When MoNbPt2Si6W [#1] (P1 site ordering, fraction of unlike pairs = 0%) is calculated with PET-MAD-S 1.6 (machine-learned potential), the V/N is 14.5 Å³/atom.
We ran hybrid DFT (HSE06) on niobium molybdenum chromium carbide (NbMoCr3C2) [#8] (+2% axial strain in the [001] direction) and found that its energy difference ΔE with respect to the unstrained lattice is 2.838 meV atom⁻¹ and its uniaxial tensile stress (negative in compression) is 4.419 GPa.
We ran OFR2 on intermetallic ZrAgPb [#139] and found that its electronic density of states near the Fermi level (within about 0.2 eV) is 0.349 states/eV per atom.
We ran DFT (LDA) on UAgSb2 [P4/nmm] and found that its calculated electronic band gap is 0.00 eV.
We ran DFT-PBEsol on intermetallic MoRhCo6 [#123] and found that its E_form is 0.04 eV/atom.
When neptunium nickel germanide (NpNi2Ge2) [#123] (+1.5% strain along the [001] axis, no transverse cell relaxation) is calculated with DFT (r2SCAN), the calculated electronic band gap is 0.00 eV.
We ran DFT-PBEsol on AsIn2O8V [#82] (remark: doubtful) and found that its orientationally averaged effective hole mass (harmonic average) is 1.886 m_e.
We ran DFT (r2SCAN) on VNiPd [Pmmn] and found that its electronic density of states near the Fermi level (within about 0.4 eV) is 0.835 states/eV per atom.
We ran DFT-PBEsol on Mn2GaAl [P4/mmm] and found that its E_form is -0.15 eV/atom.
We ran DFT (r2SCAN) on barium magnesium zinc antimonide (Ba3Mg4Zn2Sb6) [#157] and found that its orientationally averaged effective hole mass (harmonic average) is 0.211 m_e.
We ran DFT (r2SCAN) on lead tin cadmium sulfide (Pb3SnCd2S6) [#164] (remark: doubtful) and found that its CBM effective mass is 0.27 m_e.
We ran DFT-PBEsol on Pb2MnMoO6 [I4/m] and found that its E_form is -1.62 eV/atom.